Computed values

| formula | symmetry | case | theory | remark | highest optical phonon frequency at Γ [1/cm] |
|---|---|---|---|---|---|
| rhombohedral Ta3PtS4Te4 | R3m, no. 160 | - | MACE-MPA-0 (machine-learned potential) | without LO-TO splitting | 345 |
| hexagonal TaCu3 | P63/mmc, no. 194 | - | vdW-DF-cx | without LO-TO splitting | 245 |
| Li2ZnSiO4 | C2/m | - | MACE-MPA-0 (machine-learned potential) | without LO-TO splitting | 654 |
| hexagonal ZrTi7S8 | P-6m2, no. 187 | - | PET-MAD-S 1.6 (machine-learned potential) | without LO-TO splitting | 382 |
| Hf3PdCu2Zn3 | P-62m | - | MACE-MPA-0 (machine-learned potential) | without LO-TO splitting | 193 |
| Hf3Pt5 | Pbam | - | PET-OMAD-S (machine-learned potential) | without LO-TO splitting | 175 |
| rock salt tantalum(IV) carbide | - | +1.6% biaxial strain in the (001) plane | MACE-MPA-0 (machine-learned potential) | without LO-TO splitting | 454 |
| C6H8N2 | P21/c | at 6 GPa | r2SCAN+D3(BJ) | without LO-TO splitting | 3196 |
| ZrNb4N5 | C2/m | - | PET-OMat-S (machine-learned potential) | without LO-TO splitting | 588 |
| tetragonal Mn2CoPd9 | P4/mmm, no. 123 | - | PET-OMat-S (machine-learned potential) | without LO-TO splitting | 210 |
| triclinic Cd2ZnC10N4O8H14Cl4 | P-1, no. 2 | - | PBEsol | without LO-TO splitting | 3333 |
| trigonal InAl5As4P2 | P3m1, no. 156 | - | PBEsol | without LO-TO splitting | 439 |